{"compound": "BiGeInTe4", "space_group": "R3m", "method": "rVV10", "remark": "doubtful: the gap is so narrow that the bands may be crossed or inverted", "computed electronic band gap [eV]": 0.09}
{"compound": "1T-HfS2", "method": "HSE06@PBE", "computed electronic band gap [eV]": 1.75, "expt.": "band gap 2.0 eV (indirect)"}